DFT (PBE) run on Ge1 Se6 Sn2, freestanding sheet, +3% biaxial strain in its plane finished: electron affinity = 5.78 eV